Task: estimate the r²SCAN-D4/SMD//B3LYP-D4 with no outer waters and a literature proton hydration energy result for the aqueous half-reaction [Ru(C6H5O7)(H2O)3] + e⁻ ⇌ [Ru(C6H5O7)(H2O)3]⁻ (ligand, in any protonation state: citrate) (remark: the same calculation in ωB97M-V/SMD missed its lab check; the method's mean absolute error on like measurements is 0.26 V).
Answer: standard reduction potential vs SHE -0.65 V

Q: What does ωB97M-V/SMD//B3LYP-D4 with no outer waters and a literature proton hydration energy give for the aqueous half-reaction [Ni(HO2)(H2O2)(O2)(H2O)3] + e⁻ ⇌ [Ni(HO2)3(H2O)3]⁻ (ligand, in any protonation state: peroxide) (remark: this method missed its lab check; the method's mean absolute error on like measurements is 0.49 V; a ligand is largely a radical, so the oxidation state is only formal)?
A: The standard reduction potential vs SHE is 0.26 V.

Q: What does PBE0-D3(BJ)/SMD//B3LYP-D4 with no outer waters and a literature proton hydration energy give for the aqueous half-reaction [Cu(C4H2O4)(H2O)3] + e⁻ ⇌ [Cu(C4H2O4)(H2O)2]⁻ + H2O (ligand, in any protonation state: maleate) (remark: the same calculation in ωB97M-V/SMD missed its lab check; the method's mean absolute error on like measurements is 0.38 V)?
A: The standard reduction potential vs SHE is -0.02 V.

Task: estimate the ωB97M-V/C-PCM//B3LYP-D4 with no outer waters and a literature proton hydration energy result for the aqueous half-reaction [VOF(OH)2] + H2O + e⁻ ⇌ [VOF(OH)2(H2O)]⁻ (remark: the same calculation in ωB97M-V/SMD missed its lab check).
Answer: standard reduction potential vs SHE 0.48 V

Task: estimate the ωB97M-V/C-PCM//B3LYP-D4 with no outer waters result for the aqueous half-reaction [TiOF4]²⁻ + H2O + H⁺ + e⁻ ⇌ [TiF4(OH)(H2O)]²⁻ (remark: the same calculation in ωB97M-V/SMD missed its lab check).
Answer: standard reduction potential vs SHE -0.62 V

Task: estimate the ωB97M-V/C-PCM//B3LYP-D4 with no outer waters result for the aqueous half-reaction [WOCl(OH)2(H2O)2] + H⁺ + e⁻ ⇌ [WCl(OH)3(H2O)2] (remark: the same calculation in ωB97M-V/SMD missed its lab check).
Answer: standard reduction potential vs SHE -0.56 V

Q: What does PBE0-D3(BJ)/SMD//B3LYP-D4 with 12 explicit outer waters give for the [TiF2(H2O)4]²⁺/[TiF2(H2O)4]⁺ couple in aqueous solution (remark: the method's mean absolute error on like measurements is 0.19 V)?
A: The standard reduction potential vs SHE is 0.46 V.